Compound	Symmetry	System	Functional	Upper cut-off frequency enclosing 50% of the integrated spectral thermal conductivity κ(ω) [cm⁻¹]	Upper cut-off frequency enclosing 90% of the integrated spectral thermal conductivity κ(ω) [cm⁻¹]
GeSi3	P-4m2	at 300 K	DFT (r2SCAN)	62	163
BaMnSe3Sr	Pnma	at 600 K	r²SCAN+rVV10	40	101
CaMoO4 (calcium molybdate)	I41/amd	at 300 K	DFT (r2SCAN)	60	223
GaCr(BO3)2	R-3	at 600 K	r²SCAN+U	120	308
HfS4Sn	P2/m	at 600 K	r²SCAN+rVV10	36	114
MnFe(PO4)2	Pmn21	at 300 K	r²SCAN+U	68	166
Ga5P3Se3	Pmm2	at 600 K	DFT (r2SCAN)	49	115
MgNiO2	I41/amd	at 300 K	r²SCAN+U	77	209
O20Sn9Ti	C2/m	at 300 K	DFT (r2SCAN)	83	194
I3RhTe6	R-3c	at 300 K	r²SCAN+rVV10	26	104
AuInSe2	P42/m	at 300 K	r²SCAN+rVV10	25	104
H-type lanthanum disilicate	P-1	at 600 K	DFT (r2SCAN)	51	245
MgGaAlS4	I-4	at 600 K	DFT (r2SCAN)	55	111
Ga2SSe2	Cc	at 300 K	DFT (r2SCAN)	31	90
Fe4MnO8Zn	F-43m	at 300 K	r²SCAN+U	59	140
SrSi6N8	Imm2	at 600 K	DFT (r2SCAN)	219	477